At the r²SCAN+U and HSE06 level, ZnFeSnF6 in C2 shows a static εr of 16.

According to DFT-r2SCAN, tetragonal MoLa2O6 in I-42m, No. 121 has a static εr of 15.